First-principles data

Compound & Symmetry & Case & Theory & (0/−1) level relative to the valence band maximum [eV] & (0/−1) level's depth below the conduction band minimum [eV] \\
\hline
strontium zirconium oxide SrZrO$_{3}$ & Pnma & Li dopant on a Sr site (LiSr) & r2SCAN with HSE06 band edges & 0.85 & 4.46 \\